Calculated properties

Bi2InNbO7 (Imma) was studied in HSE06 hybrid DFT, where its high-frequency relative permittivity equals 5.85, its refr. index equals 2.42, its refractive index anisotropy (Δn) equals 0.072, its reflectivity below the band gap equals 0.172 and its αe equals 22.3 Å³ per formula unit. Within r2SCAN meta-GGA, CdGeAsP (I212121) is found to have a high-frequency relative permittivity of 12.4, a lattice contribution to the static dielectric constant of 2.43, a refr. index of 3.52, a refractive index anisotropy (Δn) of 0.071, a reflectivity below the band gap of 0.311 and an αe of 18.0 Å³ per formula unit. Within HSE06 hybrid DFT, Cs2C2O4 (P21/c) is found to have a high-frequency relative permittivity of 2.39, a refr. index of 1.55, a refractive index anisotropy (Δn) of 0.023, a reflectivity below the band gap of 0.046 and an αe of 11.7 Å³ per formula unit. BiMgF5 (C2/c) was studied in r2SCAN meta-GGA, where its high-frequency relative permittivity equals 2.41, its lattice contribution to the static dielectric constant equals 9.27, its refr. index equals 1.55, its refractive index anisotropy (Δn) equals 0.061, its reflectivity below the band gap equals 0.047 and its αe equals 8.02 Å³ per formula unit. Ba4P2O (I4/mmm) was studied in r²SCAN and r²SCAN+rVV10 (remark: has imaginary modes), where its high-frequency relative permittivity equals 7.33, its refr. index equals 2.71, its refractive index anisotropy (Δn) equals 0.093, its reflectivity below the band gap equals 0.212, its αe equals 35.5 Å³ per formula unit and its maximum polar LO phonon wavenumber equals 323 cm-1. TaRuAs (F-43m) was studied in r2SCAN meta-GGA, where its high-frequency relative permittivity equals 18.0, its lattice contribution to the static dielectric constant equals 11.0, its refr. index equals 4.24, its refractive index anisotropy (Δn) equals 0.000, its reflectivity below the band gap equals 0.382 and its αe equals 10.6 Å³ per formula unit. Within HSE06 hybrid DFT, Ca2LaAgF8 (I4/mmm) is found to have a high-frequency relative permittivity of 2.31, a refr. index of 1.52, a refractive index anisotropy (Δn) of 0.003, a reflectivity below the band gap of 0.043 and an αe of 12.7 Å³ per formula unit. Within HSE06 hybrid DFT, Li(NH3)BH4 (Pnma) is found to have a high-frequency relative permittivity of 2.19, a refr. index of 1.48, a refractive index anisotropy (Δn) of 0.040, a reflectivity below the band gap of 0.037 and an αe of 5.91 Å³ per formula unit. Within r²SCAN+U and HSE06, Sr2YNi2AlO7 (Ima2) is found to have a high-frequency relative permittivity of 3.73, a lattice contribution to the static dielectric constant of 10.1, a refr. index of 1.93, a refractive index anisotropy (Δn) of 0.090, a reflectivity below the band gap of 0.101 and an αe of 19.0 Å³ per formula unit. AuAlCr4S8 (F-43m) was studied in r²SCAN and HSE06, where its high-frequency relative permittivity equals 8.36, its lattice contribution to the static dielectric constant equals 2.43, its refr. index equals 2.89, its refractive index anisotropy (Δn) equals 0.000, its reflectivity below the band gap equals 0.236 and its αe equals 43.2 Å³ per formula unit. Within HSE06 hybrid DFT, WTe2 (R3m) is found to have a high-frequency relative permittivity of 13.7, a refr. index of 3.70, a refractive index anisotropy (Δn) of 1.351, a reflectivity below the band gap of 0.330 and an αe of 15.0 Å³ per formula unit. Within HSE06 hybrid DFT, Ag2InAlO4 (P-3m1) is found to have a high-frequency relative permittivity of 4.77, a refr. index of 2.18, a refractive index anisotropy (Δn) of 0.058, a reflectivity below the band gap of 0.138 and an αe of 13.6 Å³ per formula unit. FeTe6O13 (P-1) was studied in r²SCAN+U and HSE06, where its high-frequency relative permittivity equals 4.65, its lattice contribution to the static dielectric constant equals 24.2, its refr. index equals 2.16, its refractive index anisotropy (Δn) equals 0.124, its reflectivity below the band gap equals 0.134 and its αe equals 38.1 Å³ per formula unit. Within HSE06 hybrid DFT, Ba2CrO4 (P21/c) is found to have a high-frequency relative permittivity of 3.74, a refr. index of 1.93, a refractive index anisotropy (Δn) of 0.078, a reflectivity below the band gap of 0.101 and an αe of 13.6 Å³ per formula unit. Within PBEsol+U, EuMg2Sb2 (P-3m1) is found to have a high-frequency relative permittivity of 11.3, a lattice contribution to the static dielectric constant of 6.05, a refr. index of 3.37, a refractive index anisotropy (Δn) of 0.018, a reflectivity below the band gap of 0.294 and an αe of 26.8 Å³ per formula unit. Na2ZnSn2S6 (Fdd2) was studied in r²SCAN and r²SCAN+rVV10, where its high-frequency relative permittivity equals 4.56, its lattice contribution to the static dielectric constant equals 3.75, its refr. index equals 2.14, its refractive index anisotropy (Δn) equals 0.118, its reflectivity below the band gap equals 0.131 and its αe equals 35.8 Å³ per formula unit.